First-principles data

Q: What does EV93 give for Ag1 Ru1 V1 Zn1 [F-43m]?
A: The total magnetic moment per atom is 0.35 μB/atom.

Q: What does hybrid DFT (HSE06) give for ordered In0.25Al0.75As0.5Sb0.5 [R3m]?
A: The theoretical bandgap is 1.10 eV.